Computed values

## Cd-Bi compound Cd2Bi [P6/mmm, #191], fixed In2Bi cell
DFT-PBE results
mean magnitude of the group velocity on the Fermi surface: 8.301 10⁵ m/s

## half-Heusler NbFeSb
DFT-PBEsol results
average volume per atom: 17.0 Å3/atom

## SnSiO4 [I41md]
DFT-PBEsol results
wavenumber of the lowest-lying optical phonon at the Brillouin zone centre (negative if imaginary): 78.67 cm⁻¹

## LaYAl2O6 (lanthanum yttrium aluminum oxide) [P4/mmm, #123], -1.6% uniaxial deformation along [001]
DFT-PBEsol results
wavenumber of the lowest-lying optical phonon at the Brillouin zone centre (negative if imaginary): -145.0 cm⁻¹